First-principles data

formula & case & theory & remark & result \\
\hline
Ir self-diffusion along the Σ5 (001) twist grain boundary in fcc Ir & - & DFT (PBEsol) & the same calculation in r2SCAN missed its lab check; may depend on the cell's width & activation energy difference relative to bulk diffusion, along the easiest direction -2.31 eV \\
O diffusion along the Σ3 (112)[1-10] symmetric tilt grain boundary in bcc Mo & - & DFT (r2SCAN) & this method missed its lab check; the saddle lies below the minimum in this method, so it's no true barrier & activation energy difference relative to bulk diffusion, along the easiest direction 1.05 eV; Q$_{gb}$ − Q$_v$ + E$_{seg}$ (minimum over directions, E$_{seg}$ < 0 for segregation) -0.58 eV \\
Te grain boundary diffusion along the Σ9 (221)[1$\bar{1}$0] symmetric tilt boundary in fcc Ag & - & RPBE & the same calculation in r2SCAN missed its lab check; may depend on the cell's width & activation energy difference relative to bulk diffusion, along the easiest direction -0.51 eV; Q$_{gb}$ − Q$_v$ + E$_{seg}$ (minimum over directions, E$_{seg}$ < 0 for segregation) -0.78 eV \\
Al self-diffusion along the Σ11 (113)[1-10] symmetric tilt grain boundary in fcc Al & - & DFT (r2SCAN) & this method missed its lab check; may depend on the cell's width & activation energy difference relative to bulk diffusion, along the easiest direction -0.60 eV \\
in-plane Mn diffusion at the Cu(111)/TiN(111) coincidence interface (Ti-terminated TiN) & matched at 4:3 surface cells, rotated by 30°, TiN strained by -2.4% and -2.4% & DFT (r2SCAN) & this method missed its lab check; an idealized interface; may depend on the cell's width & activation energy difference relative to bulk diffusion, along the easiest direction -0.43 eV; Q$_{gb}$ − Q$_v$ + E$_{seg}$ (minimum over directions, E$_{seg}$ < 0 for segregation) -0.41 eV \\
W self-diffusion along the Σ19 (116)[1-10] symmetric tilt grain boundary in bcc W & - & DFT (PBEsol) & the same calculation in r2SCAN missed its lab check; may depend on the cell's width & activation energy difference relative to bulk diffusion, along the easiest direction -3.52 eV \\
Al self-diffusion along the coherent interface of Al(111) with Ti-terminated TiN(111) & matched at 1:1 surface cells, rotated by 0°, TiN strained by -5.6% and -5.6% & RPBE & the same calculation in r2SCAN missed its lab check; an idealized interface; may depend on the cell's width; the saddle lies below the minimum in this method, so it's no true barrier & activation energy difference relative to bulk diffusion, along the easiest direction 0.00 eV \\